Simulation summary

Crystal & Space group & System & Method & Remark & Result \\
\hline
Ti$_3$Zr$_2$N$_5$ & #12 & (001) biaxial strain, ε = -1.5% & PET-OMAD-S (machine-learned potential) & - & energy relative to the unstrained cell 7.108 meV/atom; mean in-plane stress, positive in tension -7.512 GPa \\
TaPb$_2$FeO$_6$ & #225 & uniaxially strained by -3% along [001], zero transverse strain & PET-OMat-S (machine-learned potential) & not the ground state & energy relative to the unstrained cell 11.21 meV/atom; uniaxial stress, positive in tension -9.613 GPa \\